Simulation summary

Q: What does r2SCAN meta-GGA give for an O atom (bonded to 1 Ga and 2 Zn; 3.33 Å from the defect) at an O vacancy holding two H (charge +2; as one H on metal and a hydroxyl; the missing O was bonded to 2 In and 2 Ga; nearest metals Ga at 1.8 Å, In at 2.0 Å, Ga at 2.4 Å, In at 2.6 Å and In at 3.7 Å) in a-InGaZnO$_{4}$ (cooling rate 270 K/ps) (remark: such values missed their lab check; a learned potential made the glass)?
A: The ¹⁷O C_Q is 5.57 MHz and the asymmetry parameter η of the electric field gradient tensor is 0.59.

Task: estimate the HSE06 on r2SCAN geometries result for an O atom (of a hydroxyl; neighbours Zn at 2.03 Å (which has 4 O), Zn at 2.07 Å (4 O), In at 2.27 Å (6 O); H at 0.988 Å; 0.99 Å from the defect) at interstitial H (charge +1; as a hydroxyl; nearest metals Zn at 2.2 Å, Zn at 2.5 Å, Zn at 2.5 Å, In at 2.7 Å and Zn at 3.1 Å) in a-In–Ga–Zn–O with cation ratio In:Ga:Zn = 1:1:2 (remark: such values missed their lab check; a learned potential made the glass).
Answer: ¹⁷O C_Q -4.97 MHz and asymmetry parameter η of the electric field gradient tensor 0.23

Q: What does r2SCAN with semicore states give for an O atom (bonded to 3 In and 1 Zn at 2.04 to 2.25 Å) in a-In–Ga–Zn–O with cation ratio In:Ga:Zn = 5:1:6 (defect-free quenched configuration #2) (remark: such values missed their lab check; a learned potential made the glass)?
A: The ¹⁷O C_Q is -2.24 MHz.

Task: estimate the r2SCAN meta-GGA result for an O atom (bonded to 2 Ga and 1 Zn at 1.85 to 1.91 Å) in a-In–Ga–Zn–O with cation ratio In:Ga:Zn = 2:1:3 (defect-free quenched configuration #1) (remark: such values missed their lab check; a learned potential made the glass).
Answer: ¹⁷O C_Q 4.93 MHz and asymmetry parameter η of the electric field gradient tensor 0.28

Task: estimate the LAK on r2SCAN geometries result for an O atom (bonded to 1 In and 3 Zn; 3.47 Å from the defect) at interstitial H (charge -1; as H on metal; nearest metals Zn at 1.6 Å, Zn at 1.7 Å, Zn at 2.7 Å, Zn at 2.7 Å and Zn at 2.8 Å) in amorphous oxide of In and Zn in the atomic ratio 1:5 (remark: such values missed their lab check; a learned potential made the glass; usually not the lowest form at this charge).
Answer: ¹⁷O C_Q -2.25 MHz

Task: estimate the r2SCAN meta-GGA result for an O atom (bonded to 1 In and 2 Zn; 3.29 Å from the defect) at an O vacancy (charge 0; the missing O was bonded to 1 Ga and 2 Zn; nearest metals Zn at 1.6 Å, Ga at 1.6 Å, Zn at 2.2 Å, Zn at 2.6 Å and Ga at 3.3 Å) in a-In–Ga–Zn–O with cation ratio In:Ga:Zn = 1:3:6 (remark: such values missed their lab check; a learned potential made the glass).
Answer: ¹⁷O C_Q 4.55 MHz and asymmetry parameter η of the electric field gradient tensor 0.23

Task: estimate the r2SCAN meta-GGA result for an O atom (bonded to 3 Ga; 2.62 Å from the defect) at interstitial H (charge -1; as H on metal; nearest metals Ga at 1.6 Å, Ga at 2.5 Å, Zn at 2.8 Å, Zn at 2.9 Å and Zn at 3.4 Å) in a-In–Ga–Zn–O with cation ratio In:Ga:Zn = 1:3:2 (remark: such values missed their lab check; a learned potential made the glass; usually not the lowest form at this charge; includes a lasting rearrangement of the glass).
Answer: ¹⁷O C_Q 6.47 MHz and asymmetry parameter η of the electric field gradient tensor 0.06

Q: What does r2SCAN meta-GGA give for an O atom (bonded to 4 In; 3.09 Å from the defect) at an O vacancy holding two H (charge 0; as two H on metals; the missing O was bonded to 3 In; nearest metals In at 1.9 Å, In at 2.1 Å, In at 2.1 Å, In at 3.7 Å and In at 3.7 Å) in amorphous oxide of In and Ga in the atomic ratio 3:1 (remark: such values missed their lab check; a learned potential made the glass)?
A: The ¹⁷O C_Q is -1.54 MHz and the asymmetry parameter η of the electric field gradient tensor is 0.84.

Q: What does HSE06 on r2SCAN geometries give for an O atom (bonded to 2 In and 2 Zn; to 2 In and 1 Zn without the defect; 2.93 Å from the defect) at interstitial H (charge -1; as H on metal; nearest metals Zn at 1.7 Å, In at 1.9 Å, Zn at 2.6 Å, Zn at 2.8 Å and Zn at 3.2 Å) in amorphous oxide of In and Zn in the atomic ratio 1:3 (remark: such values missed their lab check; a learned potential made the glass; usually not the lowest form at this charge)?
A: The ¹⁷O C_Q is 4.38 MHz.

Task: estimate the r2SCAN meta-GGA result for an O atom (bonded to 1 In and 2 Zn at 1.87 to 2.03 Å) in a-In–Ga–Zn–O with cation ratio In:Ga:Zn = 4:2:3 (defect-free quenched configuration #3) (remark: such values missed their lab check; a learned potential made the glass; the sign means little, as η is near 1).
Answer: ¹⁷O C_Q 5.43 MHz and asymmetry parameter η of the electric field gradient tensor 0.90

Q: What does HSE06 on r2SCAN geometries give for an O atom (bonded to 2 In and 2 Zn; 3.22 Å from the defect) at an O vacancy holding one H (charge -1; as H on metal; the missing O was bonded to 1 Ga and 2 Zn; nearest metals Zn at 2.0 Å, Zn at 2.0 Å, Ga at 2.1 Å, In at 2.6 Å and Ga at 3.3 Å) in a-In–Ga–Zn–O with cation ratio In:Ga:Zn = 5:1:3 (remark: such values missed their lab check; a learned potential made the glass; metals trap two of the electrons, and in HSE06 such forms are almost never as stable as charge +1; the sign means little, as η is near 1)?
A: The ¹⁷O C_Q is -2.12 MHz.

Task: estimate the r2SCAN meta-GGA result for an O atom (bonded to 2 In and 1 Zn; 2.73 Å from the defect) at an O vacancy holding one H (charge +1; as H on metal; the missing O was bonded to 2 In and 2 Zn; nearest metals Zn at 2.0 Å, In at 2.1 Å, In at 2.4 Å, Zn at 2.6 Å and Zn at 3.1 Å) in a-In–Ga–Zn–O with cation ratio In:Ga:Zn = 3:1:1 (remark: such values missed their lab check; a learned potential made the glass).
Answer: ¹⁷O C_Q -3.11 MHz and asymmetry parameter η of the electric field gradient tensor 0.76

Q: What does r2SCAN meta-GGA give for an O atom (bonded to 4 In; 3.05 Å from the defect) at interstitial H (charge -1; as a hydroxyl; nearest metals In at 2.3 Å, In at 2.4 Å, In at 2.4 Å, In at 2.8 Å and In at 2.9 Å) in a-In–Ga–Zn–O with cation ratio In:Ga:Zn = 3:1:2 (remark: such values missed their lab check; a learned potential made the glass; it may ionize in a larger cell; metals trap two of the electrons, and in HSE06 such forms are almost never as stable as charge +1)?
A: The ¹⁷O C_Q is 1.91 MHz and the asymmetry parameter η of the electric field gradient tensor is 0.57.

Task: estimate the LAK on r2SCAN geometries result for an O atom (bonded to 4 In; 3.29 Å from the defect) at an O vacancy holding one H (charge -1; as H on metal; the missing O was bonded to 3 In and 1 Zn; nearest metals In at 1.7 Å, In at 2.0 Å, In at 2.3 Å, In at 3.5 Å and In at 3.9 Å) in a-In–Ga–Zn–O with cation ratio In:Ga:Zn = 10:1:1 (remark: such values missed their lab check; a learned potential made the glass; it may ionize in a larger cell; metals trap two of the electrons, and in HSE06 such forms are almost never as stable as charge +1).
Answer: ¹⁷O C_Q -2.34 MHz

Task: estimate the LAK on r2SCAN geometries result for an O atom (bonded to 3 Ga; 2.75 Å from the defect) at an O vacancy (charge +2; the missing O was bonded to 3 Ga; nearest metals Ga at 2.2 Å, Ga at 2.4 Å, Ga at 2.7 Å, Ga at 3.4 Å and Ga at 3.5 Å) in Ga$_{2}$O$_{3}$ (amorphous) (remark: such values missed their lab check; a learned potential made the glass).
Answer: ¹⁷O C_Q 4.75 MHz

Q: What does HSE06 on r2SCAN geometries give for an O atom (bonded to 3 In and 1 Zn at 1.98 to 2.27 Å) in amorphous In-Ga-Zn oxide (In:Ga:Zn = 2:1:2) (defect-free, quenched sample 1) (remark: such values missed their lab check; a learned potential made the glass)?
A: The ¹⁷O C_Q is 1.28 MHz.

Q: What does LAK on r2SCAN geometries give for an O atom (bonded to 2 In, 1 Ga and 1 Zn; 2.98 Å from the defect) at an O vacancy (charge +2; the missing O was bonded to 3 In and 1 Zn; nearest metals Zn at 2.1 Å, In at 2.2 Å, In at 2.8 Å, In at 2.9 Å and Ga at 3.1 Å) in a-In–Ga–Zn–O with cation ratio In:Ga:Zn = 2:1:1 (remark: such values missed their lab check; a learned potential made the glass; includes a lasting rearrangement of the glass)?
A: The ¹⁷O C_Q is 2.03 MHz.

Q: What does LAK on r2SCAN geometries give for an O atom (bonded to 4 In; 3.03 Å from the defect) at an O vacancy holding one H (charge +1; as H on metal; the missing O was bonded to 2 In and 1 Ga; nearest metals Ga at 1.9 Å, In at 2.0 Å, In at 2.1 Å, Ga at 3.4 Å and In at 3.6 Å) in amorphous oxide of In and Ga in the atomic ratio 2:1 (remark: such values missed their lab check; a learned potential made the glass)?
A: The ¹⁷O C_Q is 2.02 MHz.

Q: What does LAK on r2SCAN geometries give for an O atom (bonded to 3 In; 3.06 Å from the defect) at an O vacancy (charge 0; the missing O was bonded to 3 In; nearest metals In at 1.5 Å, In at 2.0 Å, In at 2.3 Å, In at 3.4 Å and In at 3.6 Å) in In$_{2}$O$_{3}$ (amorphous) (remark: such values missed their lab check; a learned potential made the glass; it may ionize in a larger cell)?
A: The ¹⁷O C_Q is 5.49 MHz.

Q: What does r2SCAN meta-GGA give for an O atom (bonded to 4 In; to 3 In and 1 Zn without the defect; 2.35 Å from the defect) at an O vacancy holding one H (charge -1; as H on metal; the missing O was bonded to 3 In and 1 Zn; nearest metals Ga at 1.7 Å, In at 1.7 Å, In at 2.5 Å, In at 2.9 Å and Zn at 3.2 Å) in a-In–Ga–Zn–O with cation ratio In:Ga:Zn = 4:1:1 (remark: such values missed their lab check; a learned potential made the glass; metals trap two of the electrons, and in HSE06 such forms are almost never as stable as charge +1)?
A: The ¹⁷O C_Q is -2.21 MHz and the asymmetry parameter η of the electric field gradient tensor is 0.61.

Q: What does r2SCAN meta-GGA give for an O atom (bonded to 4 Zn; 3.84 Å from the defect) at an O vacancy (charge +2; the missing O was bonded to 4 Zn; nearest metals Zn at 2.1 Å, Zn at 2.3 Å, Zn at 2.3 Å, Zn at 2.4 Å and Zn at 2.9 Å) in amorphous oxide of Ga and Zn in the atomic ratio 1:5 (remark: such values missed their lab check; a learned potential made the glass)?
A: The ¹⁷O C_Q is 1.63 MHz and the asymmetry parameter η of the electric field gradient tensor is 0.74.

Q: What does r2SCAN meta-GGA give for an O atom (bonded to 2 In and 2 Ga; 3.72 Å from the defect) at an O vacancy holding two H (charge +2; as one H on metal and a hydroxyl; the missing O was bonded to 1 In and 3 Ga; nearest metals Ga at 1.9 Å, Ga at 2.2 Å, Ga at 2.3 Å, In at 2.5 Å and Ga at 3.6 Å) in amorphous In-Ga oxide (In:Ga = 1:5) (remark: such values missed their lab check; a learned potential made the glass)?
A: The ¹⁷O C_Q is 2.21 MHz and the asymmetry parameter η of the electric field gradient tensor is 0.44.

Task: estimate the HSE06 on r2SCAN geometries result for an O atom (bonded to 1 In and 2 Ga; to 2 In and 2 Ga without the defect; 2.85 Å from the defect) at interstitial H (charge -1; as a hydroxyl; nearest metals In at 2.6 Å, In at 2.7 Å, Ga at 2.9 Å, Ga at 3.0 Å and Ga at 3.2 Å) in amorphous In-Ga oxide (In:Ga = 1:2) (remark: such values missed their lab check; a learned potential made the glass; metals trap two of the electrons, and in HSE06 such forms are almost never as stable as charge +1; includes a lasting rearrangement of the glass).
Answer: ¹⁷O C_Q 4.83 MHz